DFT results

[r2SCAN+rVV10] α-GeTe, Ge-site Ni (Ni_Ge): unpaired electron count at charge 0 = 2, unpaired electron count at charge -2 = 0.0, Ni site-projected magnetic moment inside the PAW augmentation sphere, defect charge 0 = 1.23 μB
[r²SCAN] cation-deficient wurtzite Al0.67Sc0.33N with 6.25% of cation sites vacant to compensate Hf on 18.8% of cation sites, stress-free, one quasi-random Al20Sc16Hf9N48 cell: static dielectric constant perpendicular to c at fixed strain = 10.80, static dielectric constant along c at fixed strain = 27.95
[r2SCAN with HSE06 band edges] alpha-GaN, N-site B (B_N) (remark: such peaks were too low in GaN): peak emission energy Eem for hole capture at charge -1 (if radiative) = 1.28 eV
[HSE06] H adatom on free-standing monolayer GeS (puckered) (remark: one charge is never the lowest in HSE06 (negative U); such values missed their lab check): (+/0) defect level above the top of the valence band = 1.67 eV, (+/0) defect level below the bottom of the conduction band = 0.79 eV, vacuum-aligned ε(+1/0) = -3.92 eV, (0/−) defect level above the top of the valence band = 1.20 eV, (0/−) defect level below the bottom of the conduction band = 1.26 eV, vacuum-aligned ε(0/-1) = -4.39 eV
[rev-vdW-DF2] OH-terminated α-cristobalite SiO2(101) with 4.9 single Si-OH groups per nm², band of the rock of CH3 bonded to O (2 modes per cell) at the reacting site after the step O-H* + Hf(MeCp)2Me(OMe) → O-Hf(MeCp)2(OMe)* + CH4, 1.6 nm² cell (remark: such values missed their lab check in r2SCAN+rVV10; the product may have lower forms): harmonic vibrational frequency (intensity-weighted average) = 1149 1/cm
[RPBE//rev-vdW-DF2] WSi2 deposition via WO2Cl2(g) + 5 SiH2Cl2(g) → WSi2(s) + SiCl2(g) + 2 SiO(g) + 10 HCl(g) (remark: this method missed its lab check, putting depositions too far uphill): reaction energy from total electronic energies = 9.82 eV, free energy of reaction, ΔGr, at 200 °C and a partial pressure of 1 bar for each gas = 5.25 eV, free energy of reaction, ΔGr, at 300 °C and a partial pressure of 1 bar for each gas = 4.35 eV, free energy of reaction, ΔGr, at 400 °C and a partial pressure of 1 bar for each gas = 3.46 eV
[r2SCAN on HSE06 geometries] indium gallium zinc oxide (InGaZnO4) (P2/m), Ga-site Fe (Fe_Ga), Ga and Zn ordered in rows, charge +1, spin 2, about Cs symmetry: total spin population on the Fe atoms = 3.38 electrons, total spin population on the Ga atoms = 0.02 electrons, total spin population on the In atoms = 0.01 electrons, total spin population on the O atoms = 0.55 electrons, total spin population on the Zn atoms = 0.04 electrons
[HSE06 + Boltzmann transport with a constant relaxation time] 1T-Nb2CS2 (P-3m1), r2SCAN structure (remark: the same calculation in r2SCAN missed its lab check on Hall coefficients for a constant mean free path; without dispersion, so weakly bound layers or chains may lie too far apart; so anisotropic that a polycrystal's value can lie far from the mean; numerically unsure, as it hardly conducts in one direction): weak-field ordinary Hall coefficient at 295 K with the magnetic field along the a axis = -0.456 ×10⁻¹⁰ m³/C, ordinary Hall coefficient R0 in the low-field limit (T = 295 K, H ∥ c, negative for electrons) = -2.33 ×10⁻¹⁰ m³/C, directionally averaged low-field Hall coefficient R0 at T = 295 K = -1.08 ×10⁻¹⁰ m³/C
[r2SCAN on HSE06 geometries] wurtzite AlN, Al-site P (P_Al), charge -3, spin 1/2, about C1 symmetry, nucleus: Al with 4 N at 1.82 to 1.89 Å, 3.13 Å from the atom with the most spin (remark: this charge is never the stable one; the isotropic part lacks core polarization): ²⁷Al isotropic hyperfine coupling constant = 44.2 MHz, b(²⁷Al) = (A∥ − A_iso)/2 = 2.62 MHz
[B3LYP-D4/C-PCM] second transition state in the aqueous cleavage of the Si-Si bond of Si(SiH3)(OH)2-SiH3 (a cluster model of silicon) by HF with acetic acid, 3 further explicit waters, etchant at 1 mol/L, its parts already together, associative path; at this point: Si-Si breaks and 2 H transfers: r(Si–Si_leaving) = 3.232 Å, unsigned wavenumber of the imaginary mode = 81 1/cm
[r2SCAN+rVV10] wurtzite Al0.67Sc0.33N with substitutional Ti (2.08% of cations) and substitutional C (2.08% of anions), stress-free, one quasi-random Al31Sc16TiCN47 cell, uniform polarization reversal through the layered hexagonal structure: volume per cation site (TS) = 22.09 Å3, (c/a)_TS = 1.289, computed energy band gap (at the transition state) = 1.74 eV
[RPBE ΔSCF on r2SCAN+rVV10 geometries] uncovered (110) face of tungsten, surface W atom (bonded to 10 W, and to Cl of the adsorbate; level with the adsorbate-free surface's top heavy atom; one of 9 alike) beside the adsorbed product of the step MoCl5 → MoCl4* + Cl*, coverage 0.88 per nm² (remark: its lab check passed, but had no case like this; the product may have lower forms): binding energy of the W 4f7/2 photoemission line (zero at the Fermi level, calibrated using one measured line) = 31.21 eV, ΔBE(W 4f7/2) vs. the substrate peak = -0.19 eV
[r²SCAN] A15 Zr3Au (Pm-3n), r2SCAN structure: resistivity–mean free path product, constant-λ approximation = 13.7 ×10⁻¹⁶ Ω m²
[rev-vdW-DF2] otherwise hydrogen-terminated Si(110) surface, band of the antisymmetric stretch of H bonded to Ge and Si (one mode per cell) at the reacting site after the step GeH3* → GeH* + H2(g) (at two bonded surface atoms (Si-GeH3 and Si-H)), 1.3 nm² cell (remark: the product may have lower forms): vibrational frequency in the harmonic approximation = 1466 1/cm
[HSE06] cubic diamond (C), O substitutional (O_C), charge +1, spin 1/2, about C3v symmetry, nucleus: C with 4 C at 1.53 to 1.55 Å, 2.32 Å from the atom with the most spin, mean of 3 alike: isotropic ¹³C hyperfine coupling constant = 39.4 MHz, dipolar ¹³C hyperfine coupling constant T (A∥ = a_iso + 2T) = 4.63 MHz, net spin within the atom's Voronoi cell = 0.038 electrons, site-projected net spin of s character (PAW sphere) = 0.006 electrons, atomic p spin population ρp (PAW sphere) = 0.022 electrons
[r2SCAN+rVV10//rev-vdW-DF2] adsorbed CHCCCH2CHC on Rh(211) (remark: the same calculation in rev-vdW-DF2 missed its lab check; the slab's lower magnetic state isn't used): ΔE_form (ref. CH4(g) and H2(g)) = 5.97 eV
[LAK on r2SCAN geometries] amorphous multicomponent oxide with In, Ga and Zn cations in a mole ratio of 2:1:2, O atom (bonded to 2 In and 1 Zn; 2.94 Å from the defect) at interstitial H (charge -1; as H on metal; nearest metals Zn at 1.7 Å, In at 1.8 Å, In at 2.4 Å, In at 3.1 Å and Zn at 3.6 Å) (remark: such values missed their lab check; a learned potential made the glass; usually not the lowest form at this charge): C_Q (e²qQ/h) of ¹⁷O = 4.94 MHz
[HSE06 on r2SCAN+rVV10 geometries] free-standing HfO2 slab (parent phase: tetragonal P42/nmc, orientation: (001), cation layers: 6), indexed on a 3.6 × 3.6 × 5.2 Å cell, at +3% biaxial strain, bare, held to its symmetry (remark: this method missed its lab check; keeps its phase only while its symmetry is held; the k-mesh can miss a band edge): ionisation potential from the bulk valence band maximum averaged over the two faces = 8.65 eV
[PBE0-D3(BJ)//ωB97X-D3(BJ)] gaseous ZnEt(vinyl), name: ethyl(vinyl)zinc (remark: not checked against measurements; the ion is at best metastable): adiabatic electron affinity Eea = -0.31 eV, vertical detachment energy (VDE) of the anion = 0.31 eV
[PBEsol on HSE06 geometries] 4H-SiC, interstitial H atom (H_i), 4H polytype, charge 0, spin 1/2, about C3v symmetry, nucleus: Si with 4 C at 1.88 to 1.89 Å, 2.48 Å from the atom with the most spin, mean of 3 alike (remark: this charge is never the stable one): net spin within the atom's Voronoi cell = 0.004 electrons
[RPBE on r2SCAN geometries] niobium carbide (NbC) (Fm-3m), W hopping between interstitial positions (remark: not checked against measurements; the ideal crystal is unstable in this method): migration energy for three-dimensional diffusion = 0.38 eV, solution energy at the highest saddle point, relative to bulk W = 10.26 eV
[HISS] oxygen interstitial defect in a-In-Ga-O, In/Ga = 3/1, at a site where it rests at charge 0 as a peroxide ion, with O bonded to In at 2.12 Å, In at 2.13 Å, In at 2.63 Å, and O bonded to In at 2.16 Å, In at 2.41 Å, In at 2.54 Å (remark: a learned potential made the glass; not checked against measurements, and a related check on crystals missed; a single hole may be bound too weakly; one site in one model): (0/−) defect level below the bottom of the conduction band = 0.49 eV, (−/2−) defect level below the bottom of the conduction band = 1.36 eV, (0/−) defect level above the top of the valence band = 2.65 eV, (−/2−) defect level above the top of the valence band = 1.79 eV
[r2SCAN+rVV10] hydrogenated amorphous silicon carbide (SiC:H) with 42% H (modelled as Si40C44H60), one CH4 molecule, at one cell's bottleneck, centred 1.55 Å from the nearest atom of the undisturbed glass, closest contact H to H 1.59 Å (remark: the glass is a bond-switching model): diffusion jump length λ = 2.5 Å, largest net atomic displacement in the glass network on barrier crossing = 1.2 Å, Em of that single hop from its higher-energy site (coarser settings) = 0.47 eV, saddle-point energy of that single hop relative to its lower-energy endpoint (lower-precision settings) = 0.58 eV
[LAK on r2SCAN geometries] SiGe:In (F-43m, [In] = 1.5×10²¹ cm⁻³, 6.25% of the Si sublattice), ordered alloy, periodic array of neutral dopants, at the undoped r2SCAN lattice, no spin-orbit coupling (remark: the same calculation in HSE06 missed its lab check): computed hole-induced band gap change in the pristine host (jellium model, equal carrier density) = 0.030 eV, hole effective mass from the plasma frequency (undoped host in jellium, same p) = 0.365 mₑ, unscreened free-carrier plasma energy of the dopant-free host under p-type jellium doping to the same carrier concentration = 2.35 eV
[B2GP-PLYP-D3(BJ)//ωB97X-D3(BJ)] gaseous V(O)H2⁺, triplet, rearranged, cation of: dihydridooxovanadium (remark: the singlet is spin-contaminated, so the true gap is probably about twice this): ΔE_elec(singlet − triplet) = 0.24 eV
[optB88-vdW//rev-vdW-DF2] reaction Ru(PhEt)(chd)* + O* → Ru(cyclo[CH2CHCHCHCHCH])(PhEt)* + OH* on Ru(0001), PhEt: ethylbenzene, chd: 1,3-cyclohexadiene (remark: this method puts whole depositions too far uphill): ΔrE for separately adsorbed species = -1.26 eV
[harmonic transition-state theory on optB88-vdW//rev-vdW-DF2] dissociation of adsorbed MoOI4 into MoI4* and O* on Si-terminated t-MoSi2(112) (tetragonal) (remark: the same calculation in rev-vdW-DF2 missed its lab check on barriers; an earlier saddle may be higher): log10(k_rev/s⁻¹) at 300 °C, per site at unit coverages = 8.2, log10 of the fraction of gas-phase collisions with the surface that lead to reaction at 300 °C = 0.0
[r²SCAN] cerium-doped Hf0.5Zr0.5O2 in the polar Pca2_1 phase, Ce on 6.25% of cation sites, (001) film at -2% biaxial strain, one quasi-random Hf15Zr15Ce2O64 cell, single domain, axis 1 the long one and 3 along the polarization as counted from fluorite (remark: not checked against measurements): elastic stiffness coefficient c44 (Voigt notation) = 92 GPa, elastic stiffness coefficient c55 (Voigt notation) = 95 GPa, elastic stiffness coefficient c66 (Voigt notation) = 141 GPa
[LC-ωPBE-D3(BJ)/SMD//B3LYP-D4] aqueous cleavage of the Ge-N bond of Ge(OH)3-NHGeH3 (a cluster model of germanium oxynitride) by acid hydrolysis with H3O⁺, 3 further explicit waters, etchant at 1 mol/L, associative path (remark: this method missed its lab check; in ωB97M-V/SMD it lies below a neighboring minimum, so is no barrier from that side): Gibbs energy ΔG of transition state 2 (transfer of hydrogen) relative to the infinitely separated reactants at 25 °C = 2.2 kJ/mol
[r2SCAN+rVV10] a free-standing (-111) film of 5 cation layers cut from monoclinic (P21/c) Hf0.5Zr0.5O2, Hf and Zr in alternate planes, with 3 NH3 taken up on each face per 44 Å² cell (remark: not checked against measurements; sensitive to the arrangement of H): percent change in the distance between cation planes 1 and 2 with respect to the bulk (counting from the side with the higher vacuum level) = 0.3 %, percent change in the distance between cation planes 2 and 3 with respect to the bulk (counting from the side with the higher vacuum level) = 0.4 %, percent change in the distance between cation planes 3 and 4 with respect to the bulk (counting from the side with the higher vacuum level) = 0.4 %, percent change in the distance between cation planes 4 and 5 with respect to the bulk (counting from the side with the higher vacuum level) = 0.3 %
[optB88-vdW//rev-vdW-DF2] surface reaction MoHOCl3_ads → MoOCl3_ads + H_ads on single-crystal Mo(110) (remark: this method puts whole depositions too far uphill): ΔrE for separately adsorbed species = -0.56 eV
[r²SCAN] zinc-blende GaP, Ga-site Hf (Hf_Ga), charge +1: off-centre shift of hafnium relative to the lattice site = 0.00 Å